MS-PBEl run on Ti3Nb3Ir2 [R32], neutral Nb-on-Ir antisite, 32-atom cell finished: density of states within about 0.4 eV of the Fermi level = 0.913 states/eV per atom